Calculated properties

rhombohedral PdTe (R3m) by WC => density of states within about 0.2 eV of the Fermi level 0.463 states/eV per atom
cubic Mg<sub>2</sub>Sc<sub>6</sub>N (Fm-3m) by HISS => bulk modulus 66 GPa
cubic YSeCl (F-43m) by r²SCAN => formation energy -2.25 eV per atom
rhombohedral Nb<sub>4</sub>C<sub>3</sub> (R3m) by r²SCAN => volume 12.5 Å³ per atom
tetragonal Zr<sub>2</sub>Pd<sub>2</sub>AlSb (I-42d) by DSH => calculated smallest direct gap 0.621 eV
tetragonal Co<sub>3</sub>RuAl<sub>2</sub> (P4mm) by HSE => calculated band gap 0.00 eV
cubic ZrNH (F-43m) by HSE => volume 10.3 Å³ per atom
tetragonal LiMnSb (P4/nmm) by HSE (remark: not the ground state) => largest spin moment on one atom 4.687 μB, density of states within about 0.2 eV of the Fermi level 0.123 states/eV per atom, spin polarisation near the Fermi level -15.65 %
tetragonal Heusler FeRh<sub>2</sub>Sn by GGA-PBEsol => magnetic moment 0.95 μB per atom; vs observed: saturation moment per atom = 0.925 μB (tetragonally distorted Heusler, 4.2 K)
hexagonal EuAgBi (P6<sub>3</sub>mc) by mBEEF => magnetic moment 2.33 μB per atom
tetragonal Sr<sub>3</sub>Sc<sub>2</sub>O<sub>5</sub>Se (P4/mmm), at the lattice parameters of Sr<sub>3</sub>Sc<sub>2</sub>O<sub>5</sub>Te by N12 => calculated smallest direct gap 2.823 eV
tetragonal ScPdCuGe<sub>2</sub> (I-4m2), -3.6% biaxial strain parallel to (001), zero out-of-plane strain by HSE => density of states within about 0.2 eV of the Fermi level 0.276 states/eV per atom, energy relative to the unstrained cell 34.92 meV/atom, mean in-plane stress, positive in tension -10.46 GPa
trigonal In<sub>6</sub>N<sub>5</sub>P (P31m) by MVS => calculated smallest direct gap 0.537 eV
Ti4MoCu3 (P4/mmm) by OFR2 (remark: doubtful: it includes the strain energy of another functional's geometry) => formation energy -0.10 eV per atom
hexagonal TiZnGe (P-6m2) by HSE (remark: doubtful: it relaxed to a cell whose proportions differ from the given one's by over 8%) => density of states within about 0.2 eV of the Fermi level 0.474 states/eV per atom, mean Fermi velocity 3.846 10⁵ m/s, elastic constant C11 36.56 GPa, elastic constant C12 205.3 GPa, elastic constant C13 101.8 GPa, elastic constant C33 180.9 GPa
tetragonal LaVO4 (I41/amd) by GGA-PBEsol => elastic constant C33 297.2 GPa, elastic constant C44 34.35 GPa, Poisson's ratio (Hill average) 0.364, longitudinal speed of sound in a polycrystal 5.883 km/s, transverse speed of sound in a polycrystal 2.720 km/s, elastic Debye temperature 370.5 K
WInAlO6 (P312) by GGA-PBEsol => hole mass (harmonic mean over directions) 0.921 m_e, shear modulus (Hill average) 127.5 GPa, Young's modulus (Hill average) 322.7 GPa, highest zone-centre vibration of the computed cell 830.9 cm⁻¹, energy of mixing from Al2WO6 and In2WO6 in the P-31m structure 33.20 meV/atom, Poisson's ratio (Hill average) 0.265
rhombohedral ordered Si<sub>0.3</sub>Ge<sub>0.7</sub> (R3m), +2% biaxial strain parallel to (0001), zero out-of-plane strain by Tersoff (force field) => energy relative to the unstrained cell 10.90 meV/atom, mean in-plane stress, positive in tension 3.835 GPa
hexagonal BaSrPH (P6<sub>3</sub>mc) by GGA-PBEsol => formation energy -0.85 eV per atom
orthorhombic TiMoGe<sub>2</sub>Si<sub>2</sub> (Amm2), [001] axis strained uniaxially by +2% by MS2 => density of states within about 0.2 eV of the Fermi level 0.414 states/eV per atom
monoclinic Ca<sub>2</sub>HfZrP<sub>4</sub> (P2/m) by r²SCAN => lowest optical phonon at the zone centre (negative if imaginary) 88.57 cm⁻¹
BaScCuTe3 (Cmcm) by PET-OMAD-S (machine-learned potential) => formation energy -1.15 eV per atom
orthorhombic Hf<sub>2</sub>TiN (Cmmm) by HISS => calculated band gap 0.00 eV
tetragonal AlGaAs<sub>2</sub>O<sub>8</sub> (I-4m2) by DFT-LDA => electron effective mass 0.28 electron masses
orthorhombic Nb<sub>3</sub>Ru (Immm) by HSEsol+SOC => volume 16.2 Å³ per atom
WRuCoNi (Pmmm) by MS-B86bl => density of states within about 0.2 eV of the Fermi level 0.604 states/eV per atom, mean Fermi velocity 3.522 10⁵ m/s, spin polarisation near the Fermi level 18.82 %, largest spin moment on one atom 1.028 μB
orthorhombic Hf<sub>3</sub>WO<sub>8</sub> (Immm) by GGA-PBEsol => volume 12.2 Å³ per atom
rhombohedral PbZnSeTe (R3m) by B3LYP+SOC => volume 35.7 Å³ per atom
cubic GaNbO<sub>4</sub> (F-43m), [110] axis strained uniaxially by +1.5% by HSE => calculated band gap 6.55 eV
trigonal ReMoS<sub>3</sub>Te (P3m1), pressure: 6 GPa by optB88-vdW => lowest optical phonon at the zone centre (negative if imaginary) 37.79 cm⁻¹
tetragonal KTlS<sub>2</sub> (I4/mcm) by r²SCAN => static dielectric constant 10.5
monoclinic Rb<sub>2</sub>PdHg<sub>2</sub>Cl<sub>8</sub> (C2/m) by r²SCAN => mean electronic relative permittivity 3.193, long-wavelength refractive index (mean over directions) 1.787